1. CoAl₃ intermetallic (space group P4₂/mnm, No. 136), non-spin-polarized: r2SCAN meta-GGA volume per atom 15.0 Å^3/atom